SnCSi$_{6}$ (P$\bar{4}$2m, tetragonal) by RPBE → theoretical bandgap energy 0.0 eV